Computed values

We ran r2SCAN on Ca3Zn8Al3 (space group Immm) and found that its formation energy is -0.29 eV atom⁻¹.
We ran r²SCAN+U on Cd1 Mg1 O8 Pu2 (space group Cmmm) and found that its formation energy is -2.46 eV atom⁻¹.